The band of the antisymmetric C-H stretch of CH2 bonded to C and Ru (2 modes per cell) at the reacting site after the step O-H* + Ru(EtCp)(dmpd) → O-Ru(dmpd)* + EtCpH (dmpd = 2,4-dimethylpentadienyl) on hydroxylated (101) face of α-cristobalite SiO2 with 4.9 OH nm⁻² present as single silanols (1.6 nm² cell) was studied in r2SCAN+rVV10 (remark: the product may have lower forms), where its mean length of the stretching bonds equals 1.087 Å and its Cartesian force constant between the bond's two atoms (along the bond) equals 31.3 eV/Å².